Computed values

With HISS, we obtain for NbWMo4 intermetallic [Cmmm] an elastic Debye temperature θD of 456.0 K.
With DFT-r2SCAN, we obtain for CoFePtNi intermetallic [P4mm] a heat of formation of -0.09 eV per atom.
Calculations on Cu3AgGa2Al2Te8 [C2] with DFT-r2SCAN yield a V/N of 28.1 Å^3/atom.
Calculations on calcium magnesium silicide (Ca2Mg5Si3) [P4mm] (at the lattice parameters of Sr2Mg5Si3) with DFT-r2SCAN yield a density of states N(E) averaged over approximately EF ± 0.2 eV of 0.223 states/eV per atom.
With Stillinger-Weber (force field), we obtain for CdHgSSe [I-4m2] a G_VRH of 28.12 GPa, a Hill Young's modulus EH of 72.66 GPa, an ω_max(Γ) of the simulation cell of 358.6 cm-1, an energy difference ΔE with respect to the Pmm2 ordered configuration of 0.221 meV atom⁻¹, a Poisson's ratio (Voigt–Reuss–Hill average) of 0.292 and a speed of sound (longitudinal, polycrystalline) of 3.790 km s⁻¹.
With SevenNet-l3i5 (machine-learned potential), we obtain for tin phosphide (Sn4P5) [C2/m] (remark: doubtful: it relaxed to a cell whose proportions differ from the given one's by over 8%) a wavenumber of the lowest-lying optical phonon at the Brillouin zone centre (negative if imaginary) of -82.63 cm-1.
With DFT (LDA), we obtain for YPtAu4 intermetallic [F-43m] a heat of formation of -0.43 eV per atom.
With DFT-r2SCAN, we obtain for Mg3PdAu5Zn3 [Imm2] (+1.5% uniaxial strain along [100]) a maximum distance from Pd to its first-shell neighbors of 2.758 Å and a mean strain normal to the load axis of -0.584 %.